Simulation summary

* RuCo5 (space group Cmmm, no. 65): MACE-MPA-0 (machine-learned potential) (remark: without LO-TO splitting) highest zone-center phonon 217 cm⁻¹
* SrCa3Sn2O8 (space group Pm): PBEsol (remark: without LO-TO splitting) highest zone-center phonon 594 cm⁻¹
* WC-type NbN, -3% axial strain in the [11-20] direction: r²SCAN (remark: without LO-TO splitting) highest zone-center phonon 547 cm⁻¹
* RbBaCO3F (space group P-6m2, no. 187): LDA (remark: without LO-TO splitting) highest zone-center phonon 1427 cm⁻¹
* Bi3SbS3Te3 (space group Pm, no. 6): rVV10 (remark: without LO-TO splitting) highest zone-center phonon 216 cm⁻¹
* Ta2Nb2CN (space group P3m1, no. 156), biaxial ε_∥ = +1%, (11-20) plane: PET-OMat-S (machine-learned potential) (remark: without LO-TO splitting) highest zone-center phonon 619 cm⁻¹
* RbKPtF6 (space group P312, no. 149): r²SCAN (remark: without LO-TO splitting) highest zone-center phonon 583 cm⁻¹
* Tl2CdGeS4 (space group I-42m, no. 121): LDA (remark: without LO-TO splitting) highest zone-center phonon 369 cm⁻¹
* ScPtRhZn (space group I-4m2, no. 119): MACE-MPA-0 (machine-learned potential) (remark: without LO-TO splitting) highest zone-center phonon 233 cm⁻¹
* NaSbSe3 (space group C2/m): PBEsol (remark: without LO-TO splitting) highest zone-center phonon 246 cm⁻¹
* KLa2TaS4O2 (space group P-1): PBEsol (remark: without LO-TO splitting) highest zone-center phonon 639 cm⁻¹
* W2IrRh (space group Cmmm, no. 65): r²SCAN (remark: without LO-TO splitting) highest zone-center phonon 222 cm⁻¹
* YSH (space group P63/mmc, no. 194): HSE06 (remark: without LO-TO splitting) highest zone-center phonon 1212 cm⁻¹
* SrLaAu2P2 (space group P-3m1, no. 164), uniaxial [11-20] strain of -3.6%, laterally clamped: PBEsol (remark: without LO-TO splitting) highest zone-center phonon 297 cm⁻¹
* In2Ga2AsP3 (space group P3m1, no. 156), cell parameters taken from In2Al2AsP3: r²SCAN (remark: without LO-TO splitting) highest zone-center phonon 364 cm⁻¹
* Mg4LaY (space group F-43m, no. 216), (110) biaxial strain, ε_∥ = -4.5%, ε_⊥ = 0: PBEsol (remark: without LO-TO splitting) highest zone-center phonon 368 cm⁻¹